DFT results

| Formula | Case | Functional | Remark | Result |
|---|---|---|---|---|
| the gas-phase dissociation SbH2(NHMe)⁻ → SbH(NHMe) + H⁻ | - | ωB97M-V//ωB97X-D3(BJ) | not checked against measurements; the ion is at best metastable | D(0 K) 1.57 eV |
| beta-silicon carbide | point defect P_i, charge +5, no free-carrier scattering, 1e20 defects/cm³ | HSE06 (partly with r²SCAN force constants) + T-matrix and Boltzmann transport | the same calculation in r2SCAN missed its lab check on dopants that give free carriers; the defect's scattering is probably a little low; may not be converged in the phonon mesh | phonon thermal conductivity degradation (T = 300 K) 50 %; excess thermal resistivity at 300 K 1.9 m K/kW |
| NMe3 adsorbed on Ru(0001), with a quarter layer of O in hcp hollows (2×2) | coverage 0.99 per nm², intact | r²SCAN+rVV10 | - | adsorbate charge state from Bader charge analysis (net charge, electron gain negative) 0.14 e; Δφ upon adsorption -1.09 eV |
| Ga2O3 in the amorphous phase | O atom (bonded to 3 Ga; 3.51 Å from the defect) at interstitial H (charge -1; as a hydroxyl; nearest metals Ga at 2.4 Å, Ga at 2.4 Å, Ga at 2.8 Å, Ga at 3.2 Å and Ga at 3.4 Å) | HSE06 on r²SCAN geometries | such values missed their lab check; a learned potential made the glass; metals trap two of the electrons, and in HSE06 such forms are almost never as stable as charge +1; includes a lasting rearrangement of the glass | C_Q (e²qQ/h) of ¹⁷O 4.26 MHz |